Relaxed structures from a DFT study of Cd on Si's site in SiGe (F-43m); an ordered alloy

They can include metastable forms, forms that only their symmetry keeps from distorting, and reference structures, such as a clean host or a free molecule. Many lattices were held, and may come from another functional. Learned potentials proposed many of the starting structures, and made any amorphous part.

A supercell with the defect (1 Cd, 108 Ge and 107 Si atoms, charge -1, net moment 1 μB), relaxed in HSE06:
216
Lattice="-0.0001 0 -16.6403 16.6402 0 0.0001 0 -16.6402 0" pbc="T T T"
Ge 11.091 -16.638 -16.638
Ge 16.519 -16.597 -16.585
Ge 11.077 -11.082 -16.638
Ge 2.775 -8.32 -16.639
Ge 8.328 -8.338 -16.637
Ge 13.869 -8.321 -16.638
Ge 0.018 -5.537 -16.629
Ge 11.089 -5.548 -16.637
Ge 2.835 -2.869 -16.579
Ge 13.865 -2.758 -16.624
Si 1.346 -15.26 -15.254
Si 6.918 -15.266 -15.266
Si 4.145 -12.5 -15.268
Si 9.701 -12.482 -15.254
Si 15.249 -12.482 -15.252
Si 1.386 -9.709 -15.255
Si 6.929 -9.714 -15.254
Si 12.479 -9.707 -15.252
Si 4.163 -6.933 -15.251
Si 9.705 -6.938 -15.251
Si 15.258 -6.929 -15.256
Si 6.934 -4.165 -15.25
Si 12.478 -4.158 -15.253
Si 9.704 -1.387 -15.254
Si 12.477 -15.25 -15.25
Si 1.424 -4.187 -15.218
Si 4.174 -1.427 -15.239
Si 15.211 -1.357 -15.208
Ge 0.003 -13.855 -13.852
Ge 5.537 -13.877 -13.876
Ge 11.087 -13.866 -13.867
Ge 2.772 -11.104 -13.874
Ge 8.315 -11.097 -13.867
Ge 13.866 -11.093 -13.866
Ge 0.001 -8.322 -13.865
Ge 5.545 -8.325 -13.869
Ge 11.095 -8.32 -13.864
Ge 8.321 -5.549 -13.865
Ge 13.869 -5.544 -13.867
Ge 0.003 -2.771 -13.885
Ge 11.088 -2.774 -13.863
Ge 2.762 -0.015 -13.895
Ge 8.312 -0.001 -13.87
Ge 2.768 -5.579 -13.834
Ge 5.57 -2.772 -13.843
Ge 13.827 -0.003 -13.827
Si 4.147 -15.266 -12.496
Si 9.7 -15.253 -12.483
Si 15.247 -15.251 -12.478
Si 1.382 -12.47 -12.47
Si 6.927 -12.486 -12.486
Si 12.478 -12.48 -12.481
Si 4.159 -9.714 -12.485
Si 9.705 -9.708 -12.481
Si 15.251 -9.705 -12.48
Si 1.389 -6.957 -12.458
Si 6.932 -6.936 -12.482
Si 12.482 -6.932 -12.48
Si 4.163 -4.165 -12.479
Si 9.706 -4.163 -12.478
Si 15.26 -4.154 -12.486
Si 1.384 -1.389 -12.486
Si 6.95 -1.39 -12.464
Si 12.452 -1.387 -12.455
Ge 11.075 -16.636 -11.082
Ge 2.773 -13.87 -11.101
Ge 8.316 -13.866 -11.097
Ge 13.864 -13.863 -11.092
Ge 5.546 -11.097 -11.098
Ge 11.092 -11.093 -11.094
Ge 16.637 -11.085 -11.088
Ge 2.776 -8.338 -11.085
Ge 8.319 -8.321 -11.094
Ge 13.866 -8.318 -11.092
Ge -0.001 -5.549 -11.095
Ge 5.548 -5.549 -11.093
Ge 11.096 -5.547 -11.092
Ge 2.773 -2.774 -11.098
Ge 8.331 -2.777 -11.083
Ge 13.865 -2.775 -11.094
Ge -0.001 0 -11.097
Ge 5.544 -0.001 -11.101
Si 1.386 -15.253 -9.709
Si 6.931 -15.253 -9.713
Si 12.477 -15.25 -9.708
Si 4.16 -12.482 -9.712
Si 9.705 -12.48 -9.708
Si 15.251 -12.477 -9.706
Si 1.387 -9.706 -9.706
Si 6.933 -9.708 -9.708
Si 12.48 -9.706 -9.706
Si 4.163 -6.938 -9.709
Si 9.708 -6.933 -9.706
Si 15.254 -6.931 -9.705
Si 1.387 -4.161 -9.709
Si 6.936 -4.163 -9.707
Si 12.482 -4.16 -9.705
Si 4.16 -1.388 -9.71
Si 9.707 -1.386 -9.706
Si 15.252 -1.386 -9.708
Ge 2.775 -16.638 -8.323
Ge 8.332 -16.637 -8.338
Ge 13.865 -16.637 -8.324
Ge -0.001 -13.863 -8.324
Ge 5.546 -13.866 -8.326
Ge 11.094 -13.864 -8.319
Ge 2.776 -11.082 -8.336
Ge 8.32 -11.093 -8.321
Ge 13.867 -11.09 -8.317
Ge -0.001 -8.323 -8.323
Ge 5.549 -8.32 -8.319
Ge 11.095 -8.318 -8.319
Ge 2.777 -5.548 -8.325
Ge 8.322 -5.547 -8.318
Ge 13.868 -5.545 -8.317
Ge 0.002 -2.771 -8.323
Ge 5.551 -2.774 -8.326
Ge 11.087 -2.775 -8.327
Si 1.388 -12.458 -6.957
Si 6.959 -1.387 -6.961
Si 4.164 -15.25 -6.937
Si 9.706 -15.25 -6.936
Si 15.255 -15.253 -6.935
Si 6.933 -12.48 -6.936
Si 12.482 -12.479 -6.931
Si 4.162 -9.707 -6.935
Si 9.708 -9.706 -6.933
Si 15.255 -9.705 -6.929
Si 1.393 -6.943 -6.944
Si 6.934 -6.932 -6.932
Si 12.483 -6.931 -6.93
Si 4.161 -4.159 -6.936
Si 9.709 -4.16 -6.931
Si 15.257 -4.155 -6.931
Si 1.388 -1.385 -6.935
Si 12.464 -1.379 -6.95
Ge 2.768 -13.835 -5.581
Ge 0.009 -5.558 -5.561
Ge 13.843 -2.767 -5.57
Ge 5.586 -0.004 -5.587
Ge 0.013 -16.625 -5.549
Ge 11.09 -16.637 -5.548
Ge 8.321 -13.864 -5.549
Ge 13.869 -13.867 -5.545
Ge 0 -11.096 -5.545
Ge 5.548 -11.094 -5.548
Ge 11.096 -11.091 -5.546
Ge 2.776 -8.322 -5.545
Ge 8.322 -8.318 -5.547
Ge 13.871 -8.314 -5.543
Ge 5.546 -5.544 -5.545
Ge 11.096 -5.545 -5.545
Ge 2.79 -2.759 -5.549
Ge 8.32 -2.775 -5.548
Si 6.935 -15.252 -4.165
Si 12.478 -15.253 -4.158
Si 1.417 -15.222 -4.195
Si 4.161 -12.482 -4.164
Si 9.707 -12.477 -4.162
Si 15.261 -12.49 -4.152
Si 1.388 -9.708 -4.159
Si 6.933 -9.705 -4.162
Si 12.485 -9.705 -4.159
Si 4.158 -6.929 -4.155
Si 9.709 -6.931 -4.159
Si 15.26 -6.927 -4.153
Si 1.402 -4.167 -4.173
Si 6.928 -4.154 -4.154
Si 12.483 -4.155 -4.156
Si 4.205 -1.359 -4.203
Si 9.705 -1.386 -4.161
Si 15.226 -1.368 -4.187
Ge 2.827 -16.599 -2.896
Ge 16.524 -2.865 -2.893
Ge 13.865 -16.625 -2.76
Ge 0.004 -13.889 -2.769
Ge 5.56 -13.858 -2.77
Ge 11.09 -13.863 -2.774
Ge 2.773 -11.099 -2.773
Ge 8.325 -11.086 -2.776
Ge 13.868 -11.096 -2.773
Ge 0.003 -8.321 -2.77
Ge 5.549 -8.322 -2.772
Ge 11.091 -8.323 -2.775
Ge 13.853 -5.557 -2.764
Ge 2.785 -5.538 -2.755
Ge 8.319 -5.549 -2.774
Ge 5.529 -2.771 -2.771
Ge 11.092 -2.771 -2.771
Ge 8.317 -0.001 -2.774
Si 4.157 -15.262 -1.427
Si 9.704 -15.253 -1.388
Si 15.219 -15.222 -1.355
Si 1.384 -12.489 -1.389
Si 6.942 -12.471 -1.391
Si 12.457 -12.458 -1.385
Si 4.159 -9.709 -1.387
Si 9.707 -9.706 -1.386
Si 15.254 -9.708 -1.386
Si 6.955 -6.957 -1.384
Si 1.389 -6.93 -1.385
Si 12.47 -6.942 -1.38
Si 9.705 -4.161 -1.386
Si 15.243 -4.165 -1.371
Cd 1.413 -1.365 -1.36
Si 6.928 -1.389 -1.389
Si 12.479 -1.385 -1.385
Si 4.195 -4.187 -1.35
Ge 2.759 -13.9 -0.014
Ge 8.313 -13.87 -0.001
Ge 13.832 -13.835 -0.006
Ge 0 -11.099 -0.001
Ge 5.54 -11.104 -0.001
Ge 5.58 -5.579 -0.005
Ge 8.316 -2.774 0
Ge 5.519 -0.016 -0.011
